DFT results

| compound | space group | case | theory | result |
|---|---|---|---|---|
| vanadium palladium sulfide (VPdS2) | P-6m2, no. 187 | - | DFT-PBEsol | calculated band gap E_g 0.00 eV |
| PtNi3 intermetallic | I4/mmm, no. 139 | spins alternating (100) planes | DFT-PBEsol | V/N 11.6 Å³/atom |